DFT results

ZrLi4S4 (I-42m, no. 121) by PET-OMAD-S (machine-learned potential) → K0 25 GPa
PtCo4Ti3 (R-3m, no. 166) by PET-OMat-S (machine-learned potential) → K0 183 GPa
SiGe (P3m1) by r²SCAN → K0 84 GPa
In2Mg3Ge3 (Immm, no. 71) by PET-OMAD-S (machine-learned potential) → K0 49 GPa
Al6CuCo3 (P3m1, no. 156) by MACE-MPA-0 (machine-learned potential) → K0 134 GPa
AlAg3Co4 (Cm, no. 8) by MACE-MPA-0 (machine-learned potential) → K0 114 GPa
Cs2SiH6 (Fm-3m, no. 225) by GGA-PBEsol → K0 20 GPa
AlAg2 (Cmcm, no. 63) by PET-OMAD-S (machine-learned potential) → K0 108 GPa